First-principles data

clean W(110) surface, reaction Hf(NMe2)4 → C8H23HfN4* + H* (by C-H scission; Hf(NMe2)4 = tetrakis(dimethylamido)hafnium) at a full inhibitor layer of isopropanol (bound by iPrOH → C3H7O* + ½ H2; 4.0 per nm²), supercell area of 1.48 nm²; r2SCAN+rVV10; transition-state C–H distance (reacting atoms): 1.59 Å; transition-state H–W distance (reacting atoms): 1.89 Å; transition-state C–W distance (reacting atoms): 2.38 Å
clean Ru(0001) surface, reaction Ru(EtCp)(NC4H4) → C11H12NRu* + H* (by C-H scission; Ru(EtCp)(NC4H4) = (ethylcyclopentadienyl)(pyrrolyl)ruthenium) at a full inhibitor layer of butanethiol (bound by BuSH → C4H9S* + ½ H2; 5.7 per nm²), less one molecule per cell,, supercell area of 1.57 nm²; r2SCAN+rVV10 (remark: an unconfirmed saddle); transition-state C–H distance (reacting atoms): 1.59 Å; transition-state H–Ru distance (reacting atoms): 1.68 Å; transition-state C–Ru distance (reacting atoms): 3.14 Å